First-principles data

InVO4 (I41/a) by r2SCAN => formation energy -2.23 eV/atom